DFT results

| Compound | Case | Functional | Remark | Result |
|---|---|---|---|---|
| Mo(110) (clean surface) | reaction MoCl5 → MoCl4* + Cl* at a full inhibitor layer of butanoic acid (bound by nPrCOOH → C4H7O* + O* + ½ H2; 3.9 per nm²), less one molecule per cell,, 1.54 nm² surface unit cell, gas-phase pressure of 10 Pa | transition-state theory on optB88-vdW//r²SCAN+rVV10 | not checked against measurements; other bonds change too; with estimated vibrations | log10 of the net rate per site in s⁻¹ at 250 °C, ignoring competing reactions 4.1; log10 of the net rate per site in s⁻¹ at 400 °C, ignoring competing reactions 4.1; log10 of the net rate per site in s⁻¹ at 550 °C, ignoring competing reactions 4.0 |
| aqueous conversion of [Au(H2O)2]⁺ and C2H3N3 into [Au(C2H3N3)(H2O)]⁺ and H2O | ligand, in any protonation state: 1,2,4-triazole | ωB97M-V/C-PCM//B3LYP-D4 with no outer waters | the same calculation in ωB97M-V/SMD missed its lab check | log10 of the association constant at 25 °C 12.4 |